DFT results

- asymmetric 40.5° grain boundary (5 -14 3)/(-5 -13 6) (Σ23) in CsCl-type NiAl: PBEsol + Landauer transport (remark: the same calculation in r2SCAN missed its lab check on pure metals' clean boundaries) specific resistance 0.770 fΩ m², mean electron reflection probability (incident from the (5 -14 3) grain) 43.5 %, mean electron reflection probability (incident from the (-5 -13 6) grain) 44.7 %, Landauer conductance per area 0.5735 ×10¹⁵ S/m²
- amorphous Ga-Zn oxide (Ga:Zn = 1:1), O atom (bonded to 2 Ga and 1 Zn; 2.98 Å from the defect) at an O vacancy holding one H (charge +1; as H on metal; the missing O was bonded to 3 Ga; nearest metals Ga at 1.7 Å, Ga at 2.0 Å, Ga at 2.7 Å, Zn at 3.2 Å and Zn at 3.2 Å): r²SCAN (remark: not checked against measurements; a learned potential made the glass; without the cell's charged background, about 0.2 eV higher per unit of positive charge; with the core hole its sign may differ) initial-state O 1s binding-energy shift (relative to its element's mean in the defect-free film) 0.16 eV, initial-state O 1s binding-energy shift (relative to the same atom without the defect) -0.26 eV
- SnO2 (P42/mnm) with Sb on 3.12% of the Sn sites (8.6×10²⁰ cm⁻³), periodic array of neutral dopants, at the undoped r2SCAN lattice, no spin-orbit coupling: r²SCAN (remark: not checked against measurements) Fermi level above the conduction band edge (undoped host with as many electrons in rigid bands) 1.115 eV, density of states at the Fermi level (undoped host with as many electrons in rigid bands) 1.5e+21 per eV per cm³
- amorphous SiO2 with 4.1 OH/nm², band of the rock of CH3 bonded to C (mixed with the rock of CH3 bonded to N; the highest in wavenumber of 3 such; 3 modes per cell) at the reacting site before the step O-H* + O-Hf(NEtMe)3* → (O)2Hf(NEtMe)2* + HNEtMe (earlier: Hf(NEtMe)4 binds at O-H and loses NEtMe as HNEtMe), cell area 1.5 nm²: r²SCAN+rVV10 (remark: such values missed their lab check in r2SCAN+rVV10; one small patch, and a learned potential made the glass) harmonic wavenumber of the band's lowest mode 1071 cm-1, harmonic wavenumber of the band's highest mode 1083 cm-1
- NH2/OH/NH-terminated a-Si2N2O (1.7, 3.4 and 3.4 groups/nm², respectively), etch step (*NH)2(*O)Si(OH) + HF(g) → (*NH)2(*O)SiF + H2O(g) (HF replacing OH), Si site with initial bond lengths Si-O 1.62, 1.66 Å and Si-N 1.70, 1.73 Å, breaking the 1.62 Å bond, 1.18 nm² cell: r²SCAN+rVV10 (remark: its edge-sharing tetrahedra may be unusually reactive; one patch of a glass that a learned potential made; one site of one small amorphous model; the surface is metastable, as it has a lower form) highest occupied level of the slab (after the step, with any gaseous product gone, relative to vacuum) -5.53 eV, lowest unoccupied level of the slab (after the step, with any gaseous product gone, relative to vacuum) -1.09 eV, change in the cell's outward dipole (after the step, with any gaseous product gone, from the surface before the step) 0.04 e Å
- clean Cu(111) single-crystal surface, ordered monolayer of the alcohol C18H38O (R-OH → RO* + ½ H2, R = octadecyl), areal density 4.55 nm⁻², 1-molecule supercell: rev-vdW-DF2 (remark: this kind of calculation missed its lab check; such tilts were far too large) tilt of the tails from the surface normal 38 degrees
- wurtzite AlN with Mg on 8.33% of the cation sites and Zr on 8.33% of the cation sites, (0001) film at +1% biaxial strain, one quasi-random Al40Mg4Zr4N48 cell, single domain: r²SCAN+rVV10 (remark: this method missed its lab check) piezoelectric constant d33,f of a clamped film (along its normal) 7.84 pm/V
- gas-phase dissociation Ru(allyl)2(CO)2⁺ → Ru(allyl)2(CO) + CO⁺: ωB97M-V//ωB97X-D3(BJ) (remark: not checked against measurements) dissociation energy at 0 K 8.21 eV
- gas-phase reaction Mo(OEt)6 → MoH(OEt)5 + MeCHO: PBE0-D3(BJ) (remark: not checked against measurements) activation enthalpy at 298 K (one step) 183.2 kJ/mol, activation entropy at 298 K and 1 bar (one step) -2 J/(mol K)
- epitaxial Al0.25Ga0.75N constrained to the in-plane lattice of its GaN(0001) substrate, Ga atom (bonded to 4 N at 1.95 to 1.96 Å; 1.6 Å into the Al0.25Ga0.75N from the interface at the Ga face (0001) of GaN) in a stack: PBEsol ΔSCF on HSE06 geometries (remark: atoms' shifts narrowly missed their lab check; one small model of the interface; the alloy is an ordered stand-in; includes this model's interface dipole) core-level Ga 2p binding-energy shift (relative to the mean line inside the GaN) 0.11 eV, initial-state part of the Ga 2p shift (relative to the mean line inside the GaN) 0.09 eV, final-state (screening) part of the Ga 2p shift (relative to the mean line inside the GaN) 0.02 eV
- gaseous ZnH(NH2): PBE0-D3(BJ) dipole moment 0.82 D, HOMO energy -6.85 eV, calculated HOMO-LUMO gap 6.47 eV, zero-point energy 81.0 kJ/mol, standard entropy at 298 K 260 J/(mol K), harmonic wavenumber of the strongest infrared band 325 cm-1
- tetragonal Al2 Cu1 (I4/mcm, no. 140), gold incorporated on the copper sublattice (Au_Cu): r²SCAN (remark: not checked against measurements) solution energy (against bulk Au and bulk Cu) 0.00 eV
- initially clean rutile SnO2(110) with 7.0 adsorbed HCl molecules per nm², 1.29 nm² surface cell: RPBE//r²SCAN+rVV10 (remark: a rebuilt layer, which a real surface needn't reach; sensitive to the slab's thickness) shift of the vacuum level from the unmodified surface (against the potential deep in the slab) 0.47 eV
- Mg1 O1, cobalt interstitial defect (Co_i): HSE (remark: a lower state may be missing; a charge may not be stable; this method missed its lab check) lowest stable charge -1 e
- initially clean Si(100)-p(2×2) (asymmetric dimers) with 6.8 HF/nm² added, recoil ejection of F from the surface, outermost F atom with 1 F-Si bond to the surface, recoil along the outward surface normal, 1.18 nm² cell, 0 K: r²SCAN length of its F-Si bond to the surface (before the kick) 1.58 Å, Bader charge of the kicked F (before the kick) -0.83 e
- reaction Al(dmap)(CH3)* → Al(dmap)* + CH3* on Ni(111), dmap: 1-dimethylamino-2-propoxide: rev-vdW-DF2 Al-C distance in the transition state (breaking bond) 2.44 Å, magnitude of the transition state's imaginary frequency (rigid slab) 80 cm-1, net Bader charge on the adsorbate in the transition state 0.83 e, zero-point correction to the forward barrier -0.04 eV